Computed values

[PBEsol] ordered Cs0.5Rb0.5BrI2 [R-3m]: calculated band gap = 1.53 eV
[PBEsol] Mn-Pt-Cu-Ag compound Mn4Pt2CuAg [C222], under biaxial strain of +3% in the (001) plane, other dimensions fixed: density of states within about 0.2 eV of the Fermi level = 0.429 states/eV per atom, spin polarisation near the Fermi level = -4.46 %, largest spin moment on one atom = 3.629 μB, energy relative to the unstrained cell = 26.88 meV/atom, mean in-plane stress, positive in tension = 9.652 GPa
[r²SCAN] ordered Si0.5Ge0.5 [P-6m2], +0.75% biaxial strain parallel to (10-10): lowest optical phonon at the zone centre (negative if imaginary) = 66.61 cm⁻¹
[r²SCAN] La-Pd-Au-In compound La12PdAuIn4 [P-62m], -2.25% biaxial strain parallel to (0001): strain normal to the (0001) plane = 3.678 %
[SCAN+rVV10] Zr-Hf-Co compound ZrHf4Co [P4/mmm], +2.4% strain applied along the [001] axis: calculated band gap = 0.00 eV
[rVV10] C2H7N3O2 [P-1], at p = 1 GPa: lowest optical phonon at the zone centre (negative if imaginary) = 76.35 cm⁻¹
[r²SCAN] Mn-Pt-Ni-Ga compound MnPtNiGa [F-43m], at p = 8 GPa: magnetic moment = 1.11 μB per atom
[rSCAN] ZrTi2GeO8 [Cm] (remark: doubtful: it includes the strain energy of another functional's geometry): formation energy = -3.03 eV per atom
[HSE06] SrZnAsH [R-3m], keeping the CaZnAsH lattice: calculated smallest direct gap = 2.331 eV
[PET-MAD-S 1.6 (machine-learned potential)] WNb2Ge2Si4 [C2/m]: volume = 14.7 Å³ per atom
[LDA] Fe-Co-Pd-Ni compound Fe4CoPd2Ni [I4/mmm] (remark: without LO-TO splitting): highest zone-center phonon = 315 cm⁻¹
[PET-MAD-S 1.6 (machine-learned potential)] Ti-Au-Cd compound Ti2Au4Cd3 [P-3m1]: lowest optical phonon at the zone centre (negative if imaginary) = 38.07 cm⁻¹
[r²SCAN] NaCd2InS4 (sodium cadmium indium sulfide) [Cm]: mean distance from the Na site to its 4 nearest neighbours = 2.649 Å
[rev-vdW-DF2] Bi4Sb2Se3 [P-3m1]: formation energy = -0.16 eV per atom
[SevenNet-l3i5 (machine-learned potential)] NaYIn2I6 (sodium yttrium indium iodide) [R3]: elastic constant C44 = 3.60 GPa, Poisson's ratio (Hill average) = 0.319, longitudinal speed of sound in a polycrystal = 1.744 km/s, transverse speed of sound in a polycrystal = 0.898 km/s, elastic Debye temperature = 83.84 K
[HSE06] ordered SnS0.75Te0.25 [C2/m], keeping the Ge4S3Te lattice: calculated band gap = 0.00 eV